First-principles data

At the HSE06-D3(BJ)//r2SCAN+rVV10 level, the ligand transfer F* + SiCl2(CH3)2 → Cl* + SiFCl(CH3)2, which hands Cl to a top Mg atom (originally bonded to 5 F) on MgF2 (110) (lateral cell area of 1.58 nm²) (remark: r2SCAN+rVV10 missed its lab check on barriers; the ligand ends on another atom) shows a maximum energy climb along the path through desorption, from any state to a later one of 0.96 eV.
According to optB88-vdW//r2SCAN+rVV10, the reaction O-H* + HfI4 → O-HfI3* + HI at a full inhibitor layer of bis(dimethylamino)dimethylsilane (bound by SiMe2(NMe2)2 + H* → SiC4H12N* + C2H7N; 1.7 per nm²) on non-crystalline HfO2 with 6.7 surface OH groups per square nanometer (lateral cell area: 1.19 nm²) (remark: not checked against measurements; an unconfirmed saddle; one patch of a glass that a learned potential made; other bonds change too) has an ETS − E(separated reactants) of -0.92 eV and a ΔE‡ shift of the TS level by the inhibitor (inhibited − uninhibited, best site on each) of 1.05 eV.
According to PBE0-D3(BJ)/SMD//B3LYP-D4, the reaction of Si(NH2)2F-NHSiH3 (SiN cluster model) with liquid water to break the Si-N bond (neat H₂O, associative path, 3 added explicit H₂O) (remark: this method missed its lab check) has a Gibbs energy change ΔG for forming the prereaction complex from the separated reactants at 25 °C of 10.8 kJ mol⁻¹, a Gibbs free energy change at 25 °C from the separated reactants to transition state 1 (Si-O bond-forming step) of 39.8 kJ mol⁻¹, a Gibbs free energy of the first intermediate (adduct) relative to the separated reactants at 25 °C of 36.6 kJ mol⁻¹, a free energy of the second transition state (3 hydrogen transfers) with respect to the isolated reactants at 25 °C of 51.1 kJ mol⁻¹, a Gibbs free energy of the second intermediate (adduct) relative to the separated reactants at 25 °C of -26.2 kJ mol⁻¹ and a TS3 free energy referenced to the free reactants (H transfer, 25 °C) of 20.4 kJ mol⁻¹.
According to HSE06 on r2SCAN geometries, an O atom (bonded to 1 In and 3 Zn; 3.57 Å from the defect) at interstitial H (charge -1; as H on metal; nearest metals Zn at 1.8 Å, In at 1.8 Å, Zn at 3.0 Å, Ga at 3.0 Å and In at 3.0 Å) in amorphous In-Ga-Zn oxide (In:Ga:Zn = 2:1:2) (remark: such values missed their lab check; a learned potential made the glass; usually not the lowest form at this charge; includes a lasting rearrangement of the glass) has a ¹⁷O C_Q of -2.23 MHz.
At the DFT-r2SCAN level, the C_i–O_i pair in elemental silicon (charge 0, Cs symmetry, local vibrational mode: the 3rd highest of 5) shows a fraction of the mode's kinetic energy localized on the defect's O atom of 0.82, a fractional contribution to the mode kinetic energy from a Si neighbour 1.75 Å away from the O of the defect of 0.10, a fractional contribution to the mode kinetic energy from a Si neighbour 1.78 Å away from the C of the defect of 0.05 and a vibration angle of the defect's O atom from a ⟨111⟩ direction of 4 deg.
At the DFT-r2SCAN level, an unsupported Ø 0.43 nm nanowire with [100] axial orientation, made of nickel disilicide (space group Fm-3m) (Ni2Si4 per period, 6 atoms in total) (remark: this method missed its lab check on elements' work functions; partly reconstructed from the ideal cut; counted from a Fermi level inside its gap) shows a workfunction ϕ of 4.34 eV.
According to optB88-vdW//rev-vdW-DF2, adsorbed OH on Rh(111) with preadsorbed CO at 9.9 per nm² (simulation cell of 1.01 nm² in the surface plane) (remark: the same calculation in rev-vdW-DF2 missed its lab check on clean surfaces) has an E_form using H2O gas and H2 gas as references of 0.22 eV and an E_ads − E_ads(clean surface), positive if weaker of 0.26 eV.
At the DFT-r2SCAN level, the C_Si–F_O pair in alpha-quartz silicon(IV) oxide (space group P3221) (charge 0, C1 symmetry, local vibrational mode: the 2nd highest of 4, mainly a stretch of Si-F, in a phonon gap) shows a fraction of the mode's kinetic energy localized on the defect's F atom of 0.47, a fractional contribution to the mode kinetic energy from a Si neighbour 1.58 Å away from the F of the defect of 0.42 and a tilt of the defect F atom's oscillation direction away from the c-axis of 44 deg.
According to LC-ωPBE-D3(BJ)/SMD//B3LYP-D4, the aqueous cleavage of the Si-O bond of Si(CH(CH3)2)(OH)2-OSiH3 (a cluster model of a low-k film or a silane's monolayer) by HF2⁻ (3 added explicit waters, c(etchant) = 1 mol/L, along the associative path) (remark: this method missed its lab check; the change with temperature is unreliable) has a log10 of the pseudo-first-order Eyring rate constant per bond in s⁻¹ at 80 °C and 1 mol/L etchant of 0.4.
According to rev-vdW-DF2, Ir(CH2CHCH2)3(a) → Ir(CH2CHCH2)2(a) + CH2CHCH2(a) on the iridium (211) surface (remark: this method puts whole depositions too far uphill) has a reaction energy for separately adsorbed reactants and products of -1.44 eV.
According to r2SCAN+rVV10, Cd single atom on pristine 1T-phase HfSe2 monolayer, free-standing (relaxed adsorbed position, 48 atoms per periodic cell of the sheet) has a HOMO energy relative to the vacuum level on the atom's side of -5.54 eV and an energy of the lowest unoccupied state referenced to the atom-side vacuum level of -4.93 eV.
At the DFT-r2SCAN level, an O atom (bonded to 1 In and 2 Ga; 2.51 Å from the defect) at an O vacancy holding one H (charge -1; as H on metal; the missing O was bonded to 2 In, 1 Ga and 1 Zn; nearest metals Zn at 1.8 Å, In at 1.8 Å, Ga at 1.9 Å, In at 2.7 Å and Ga at 3.3 Å) in InGaZnO4 (amorphous, quench rate = 270 K/ps) (remark: such values missed their lab check; a learned potential made the glass; it may ionize in a larger cell; metals trap two of the electrons, and in HSE06 such forms are almost never as stable as charge +1; includes a lasting rearrangement of the glass; the sign means little, as η is near 1) shows a ¹⁷O C_Q of -4.73 MHz and an EFG tensor asymmetry of 0.99.